DFT results

Y2MnCo2 [Immm]
functional: Meep, on r2SCAN
image contrast of the mask's dense lines: 93.8 %
reticle-induced offset in best focus between two pitches: 12.5 nm

lanthanum lead phosphide La5Pb3P [P63/mcm]
functional: r2SCAN, intrinsic part, bands filled at 300 K
collinear spin Hall conductivity from r2SCAN with spins parallel to the spin current: 113 ħ/e S/cm
spin Hall conductivity σ_SH from the r2SCAN meta-GGA: -164 ħ/e S/cm

olivine InLiGeO4
functional: hybrid DFT (HSE06)
calculated VBM–CBM gap: 4.26 eV

sodium platinum antimonide Na2Pt4Sb3 [Cmce]
functional: DFT (r2SCAN)
net spin moment: 0.00 Bohr magnetons per atom

platinum bismuth selenide Pt3Bi2Se2 [I213]
functional: DFT (r2SCAN)
net spin moment: 0.00 Bohr magnetons per atom

Nb2PdS6 [C2/m]
functional: r2SCAN+rVV10
unscreened plasma frequency along b: 2.67 eV
ħω_p,c: 0.81 eV
maximum plasma frequency over all directions: 2.67 eV

Na2SeO4 [P21/c]
functional: G0W0 with the Bethe-Salpeter equation (from r2SCAN)
remark: estimated for the indirect exciton, with the direct one at 3.60 eV
calculated optical band gap (G0W0-BSE): 3.50 eV

InNaSi2O6 [C2/c]
functional: the Bethe-Salpeter equation for an X-ray absorption spectrum (on r2SCAN's bands)
remark: at one of O's 3 sites
X-ray absorption cross section at the first maximum of the oxygen K edge from the Bethe–Salpeter equation: 1.34 Mb

ilmenite-type TiZnO3 [R-3], carriers: electrons
functional: HSE06 with spin-orbit coupling where it matters, at 300 K
density of states effective mass for electrons m_de with the HSE06 hybrid functional: 12.68 m0

anti-PbCl2-type Rb2S
functional: vdW-DF-cx
mass density: 3.29 g/cc
energy relative to competing phases: -371 meV atom⁻¹
lab value: Rb2S (Fm-3m): density 2912 kg/m³ (298 K)

gallium telluride Ga4Te3 [Pnnm]
functional: r2SCAN+rVV10
G-modulus: 26 GPa
elastic modulus: 62 GPa

TmZnAsO [P4/nmm]
functional: DFT (r2SCAN)
remark: 4f moments left out
net spin moment: 0.00 Bohr magnetons per atom

silver copper tantalum telluride Ag2CuTaTe4 [P-42m]
functional: hybrid DFT (HSE06)
calculated VBM–CBM gap: 1.83 eV

ZnCdTeS [R3m], (11-20) surface plane
functional: DFT (r2SCAN)
ionization energy: 5.65 eV

Zr3Ru4In [Im-3m]
functional: DFT (r2SCAN)
mass density: 9.72 g/cc
energy relative to competing phases: -44 meV atom⁻¹
crystal binding energy relative to isolated atoms: 6.20 eV per atom
density of states at the Fermi energy: 0.30 per eV per atom

NaMn2P3O11 [C2/c], temperature: 300
functional: DFT (r2SCAN)
four-phonon scattering fraction for heat-carrying modes at 300 K from the Boltzmann transport equation with r2SCAN: 18.8 %
phonon mean free path at 50% cumulative lattice thermal conductivity at 300 K (BTE, r2SCAN): 2.7 nm

Sm-Co-Sn compound Sm3Co6Sn5 [Immm]
functional: DFT (r2SCAN)
bulk modulus K: 93 GPa

Be2GeSiN4 [Pc]
functional: r2SCAN+rVV10
calculated smallest valence-to-conduction band separation at the same k-point: 5.20 eV

brownmillerite (AlFeCa2O5)
functional: HSE06, on the structure from r2SCAN+U, of the electrons alone, at long wavelengths
linear birefringence: 0.143
refractive index (RI): 1.933
lab value: refractive index 1.98

Mg3MnRh4 [Im-3m]
functional: DFT (r2SCAN)
G-modulus: 76 GPa
elastic modulus: 193 GPa

CsPtHg3 [Pm-3m]
functional: Ziman's formula (on r2SCAN's electron-phonon coupling, with PBEsol's spin-orbit correction)
relative temperature coefficient of the electron-phonon resistivity, d(ln ρ)/dT, at 300 K: 0.337 % per K

V2O3F [Cmcm]
functional: r2SCAN+U
largest local moment: 1.46 μB
magnetisation μ_0M: 0.55 T
energy gain of the FM state over the most stable alternative spin configuration: 5 meV per magnetic atom

titanium iron arsenide Ti4Fe2As3 [Amm2], (111) surface plane
functional: DFT (r2SCAN)
surface formation energy: 1.61 J/m²

Ti4NbC4 [I4/m]
functional: DFT (r2SCAN)
room-temperature resistivity: 32.1 μΩ cm